Simulation summary

elementary step N2H4* → NH2NH* + H* on Ir(211) precovered with 1.6 cyclopentadienyl groups per nm², 1.82 nm² cell by RPBE//rev-vdW-DF2 -> E_a from the adsorbed reactant 0.69 eV, reverse barrier referenced to the products adsorbed separately 1.41 eV
reaction chd* → cyclo[CH2CHCHCHCHCH]* + H* on Ru(0001) precovered with 1.3 dmbd per nm², 1.59 nm² cell, chd: 1,3-cyclohexadiene, dmbd: 2,3-dimethylbutadiene by rev-vdW-DF2 (remark: this method missed its lab check on clean surfaces' barriers) -> E_a from the adsorbed reactant 0.01 eV
the reaction MoOF4* → MoOF3* + F* on Mo(110) precovered with 14.3 Zn per nm², 1.12 nm² cell by rev-vdW-DF2 (remark: this method missed its lab check on clean surfaces' barriers; DFT didn't follow the whole path) -> E_a from the adsorbed reactant 0.69 eV, E_TS relative to the gas-phase reactant -0.52 eV
Si(CH3)3(N(C(CH3)(NCH3))(CH3))* → Si(CH3)2(N(C(CH3)(NCH3))(CH3))* + CH3* on the Co(0001) surface by RPBE//rev-vdW-DF2 (remark: the reactant is unbound in this method, so this means little) -> E_a from the adsorbed reactant 1.17 eV
CH3N(CH2)CH3* → CH3N(CH)CH3* + H*, Al/Cu-terminated θ-CuAl2(101) by optB88-vdW//rev-vdW-DF2 (remark: the same calculation in rev-vdW-DF2 missed its lab check) -> E_a from the adsorbed reactant 1.14 eV
Si2H6(ads) → SiH3SiH2(ads) + H(ads) on C54 TiSi2(111) (Si termination, C6H6 precoverage 1.7 nm⁻²), 1.82 nm² cell by optB88-vdW//rev-vdW-DF2 (remark: the same calculation in rev-vdW-DF2 missed its lab check on clean surfaces' barriers; an adsorbed state may be short-lived; it may split as it lands) -> E_a from the adsorbed reactant 0.09 eV
reaction Mo((CH3)3CN)2(N(CH3)2)2* → Mo((CH3)3CN)2(CH3NCH2)(N(CH3)2)* + H* on Si-terminated tetragonal MoSi2(112) precovered with 4.8 Cl per nm², 1.65 nm² cell by rev-vdW-DF2 (remark: this method missed its lab check on clean surfaces' barriers; the surface itself rearranges; the layer rearranges into a higher form than its reference, and a lower one may exist) -> E_a from the adsorbed reactant 1.54 eV
reaction Rh(EtCp)(chd)* → Rh(EtCp)* + chd* on Rh(111) precovered with 1.3 (EtCp) per nm², 1.57 nm² cell, chd: 1,3-cyclohexadiene by rev-vdW-DF2 (remark: this method missed its lab check on clean surfaces' barriers; a lower path may have been missed; only an estimate, as no saddle converged) -> E_a from the adsorbed reactant 2.77 eV, E_TS relative to the gas-phase reactant 1.59 eV
reaction TiCl4* → TiCl3* + Cl* on Al-terminated γ-TiAl(110) precovered with 6.6 C2H5 per nm², 1.37 nm² cell by optB88-vdW//rev-vdW-DF2 (remark: the same calculation in rev-vdW-DF2 missed its lab check on clean surfaces' barriers; the surface itself rearranges; the program warned about an electronic state; an adsorbed state may be short-lived; the saddle has no imaginary mode on a rigid slab; the layer rearranges into a higher form than its reference, and a lower one may exist; may include a further rebuilding of the surface) -> E_a from the adsorbed reactant 1.80 eV
F loss from adsorbed IrF6 to give IrF5* and F* on the Al/Ir termination of IrAl(110) after preadsorption of 3.9 C2H5/nm², 1.02 nm² cell by r2SCAN+rVV10//rev-vdW-DF2 (remark: the same calculation in rev-vdW-DF2 missed its lab check on clean surfaces' barriers) -> E_a from the adsorbed reactant 0.02 eV, E_TS relative to the gas-phase reactant -5.33 eV
the reaction CNH2* → NH2* + C* on Pt(111) by optB88-vdW//rev-vdW-DF2 (remark: the same calculation in rev-vdW-DF2 missed its lab check) -> E_a from the adsorbed reactant 2.10 eV
surface reaction SiH3Cl* → SiH2Cl* + H* over CoSi(100) (Co/Si termination) at a Me-amd coverage of 3.2 per nm², 1.56 nm² cell, Me-amd: N,N'-dimethylacetamidinate by RPBE//rev-vdW-DF2 (remark: the surface itself rearranges; the layer rearranges into a higher form than its reference, and a lower one may exist; it may split as it lands; the layer has a lower arrangement that the search missed; the reactant is unbound in this method, so this means little) -> E_a from the adsorbed reactant 0.25 eV
elementary step CoH(PF3)4* → Co(PF3)4* + H* at the Co/Si-terminated (110) surface of CoSi2 by rev-vdW-DF2 (remark: this method missed its lab check) -> E_a from the adsorbed reactant 0.55 eV, E_TS relative to the gas-phase reactant 0.00 eV
H loss from adsorbed SiHCl3 to give SiCl3* and H* on the Ni/Si termination of NiSi(111) after preadsorption of 2.6 PF3/nm², 1.16 nm² cell by rev-vdW-DF2 (remark: this method missed its lab check on clean surfaces' barriers) -> E_a from the adsorbed reactant 0.81 eV, E_TS relative to the gas-phase reactant 0.45 eV, TS energy shift, covered minus clean surface, gas-referenced 0.55 eV
reaction Al(CH3CH(CH2)CH3)3* → Al(CH3CH(CH2)CH3)2* + CH3CH(CH2)CH3* on Al/Ni-terminated NiAl(110) precovered with 1.8 CH3CH(CH2)CH3 per nm², 1.64 nm² cell by r2SCAN+rVV10//rev-vdW-DF2 (remark: the same calculation in rev-vdW-DF2 missed its lab check on clean surfaces' barriers; an adsorbed state may be short-lived) -> E_a from the adsorbed reactant 0.02 eV
the reaction SiH2I2* → SiHI2* + H* on Ru/Si-terminated CsCl-type RuSi(110) precovered with 6.2 CO per nm², 0.97 nm² cell by r2SCAN+rVV10//rev-vdW-DF2 (remark: the same calculation in rev-vdW-DF2 missed its lab check on clean surfaces' barriers; it may split as it lands) -> E_a from the adsorbed reactant 0.54 eV
the reaction AlFI2* → AlI2* + F* on Al-terminated Ni2Al3(10-11) by optB88-vdW//rev-vdW-DF2 (remark: the same calculation in rev-vdW-DF2 missed its lab check) -> E_a from the adsorbed reactant 0.53 eV, E_TS relative to the gas-phase reactant -2.34 eV
the reaction CH2NH2* → CHNH2* + H* on Al/Ru-terminated RuAl(110) by RPBE//rev-vdW-DF2 -> E_a from the adsorbed reactant 0.38 eV
the reaction Pt(CH3)2(CO)2* → Pt(CH2)(CH3)(CO)2* + H* on Si-terminated PtSi(011) (axes b < a < c) precovered with 5.7 Cl per nm², 1.58 nm² cell by RPBE//rev-vdW-DF2 (remark: the surface itself rearranges; the reactant is unbound in this method, so this means little) -> E_a from the adsorbed reactant 2.57 eV
reaction Hf(CH3)(Cp)* → Hf(Cp)* + CH3* on Hf/N-terminated HfN(100) by rev-vdW-DF2 (remark: this method missed its lab check) -> E_a from the adsorbed reactant 1.29 eV
loss of one H atom from adsorbed PH3 to the surface, forming PH2* and H*, on Si-terminated Mo5Si3(110) by RPBE//rev-vdW-DF2 -> E_a from the adsorbed reactant 0.03 eV, E_TS relative to the gas-phase reactant -0.76 eV
reaction vtms* → Si(CH3)2(CHCH2)* + CH3* on Al/Cu-terminated η2-CuAl(001) (axes b < c < a), vtms: vinyltrimethylsilane, SiC5H12 by r2SCAN+rVV10//rev-vdW-DF2 (remark: the same calculation in rev-vdW-DF2 missed its lab check) -> E_a from the adsorbed reactant 1.64 eV, E_TS relative to the gas-phase reactant -0.03 eV
reaction IrCl(CO)3* → IrCl(CO)2* + CO* on Si-terminated IrSi(011) (axes b < a < c) precovered with 19.1 Ir per nm², 1.57 nm² cell by r2SCAN+rVV10//rev-vdW-DF2 (remark: the same calculation in rev-vdW-DF2 missed its lab check on clean surfaces' barriers; an adsorbed state may be short-lived; it may split as it lands; the top lies below the separated reactants or products) -> E_a from the adsorbed reactant -0.01 eV